Simulation summary

We ran r2SCAN + spin-orbit coupling on PbGa₁₂O₁₉ in P6₃/mmc and found that its valence spin splitting is 0.00 meV, its valence spin splitting coefficient α is 0.00 eV Å, its conduction spin splitting is 0.00 meV and its conduction spin splitting coefficient α is 0.00 eV Å.